Simulation summary

formula  symmetry  case  method  remark  result
Hf2SnSSe5  P3m1  uniaxial strain ∥ [11-20]: +0.8%  rev-vdW-DF2  -  strain-induced change in total energy 0.541 meV per atom; uniaxial stress σ (positive in tension) 0.855 GPa
BaTa2As2O11  R-3m  +2.4% biaxial strain in the (11-20) plane  PET-MAD-S 1.6 (machine-learned potential)  -  strain-induced change in total energy 7.943 meV per atom; mean in-plane stress σ_∥ (positive = tensile) 3.273 GPa
W2CrSe4Te2  P3m1  uniaxial strain ∥ [0001]: -1.2%  LDA+U  not the ground state; doubtful  strain-induced change in total energy 0.457 meV per atom; uniaxial stress σ (positive in tension) -0.542 GPa
B2 cobalt aluminide  Pm-3m  applied [110]–[001] shear of +1.2%  PET-MAD-S 1.6 (machine-learned potential)  -  strain-induced change in total energy 0.784 meV per atom; shear stress σ_s 1.904 GPa
γ-silicon nitride  -  biaxially strained by +2% in the (111) plane  PBEsol  -  strain-induced change in total energy 16.13 meV per atom; mean in-plane stress σ_∥ (positive = tensile) 14.97 GPa
greenockite (cadmium(II) sulfide)  -  uniaxial strain ∥ [0001]: +1%  Stillinger-Weber (force field)  -  strain-induced change in total energy 0.851 meV per atom; uniaxial stress σ (positive in tension) 1.102 GPa
OsSi4P4  P1  -3% uniaxial strain along [010]  r2SCAN  -  strain-induced change in total energy 11.26 meV per atom; uniaxial stress σ (positive in tension) -7.112 GPa
CdBe3S3Se  Pmm2  uniaxial strain ∥ [100]: -1.5%  PBEsol  -  strain-induced change in total energy 1.553 meV per atom; uniaxial stress σ (positive in tension) -1.841 GPa